First-principles data

| crystal | space group | case | method | remark | result |
|---|---|---|---|---|---|
| cubic Ni₃Si | Pm3̄m | L12 structure, in shear on (111) along [11-2], other stresses relaxed | r²SCAN | - | normal strain εn across the shear plane at γ = 1.4% 0.0 %; normal strain εn across the shear plane at γ = 3.5% 0.1 % |
| tetragonal IrO₂ | P4₂/mnm | rutile-type structure, in shear on (010) along [001], other stresses relaxed | r²SCAN | run without spin, though a magnetic state lies lower at the highest stress | normal strain εn across the shear plane at γ = 42% 3.8 % |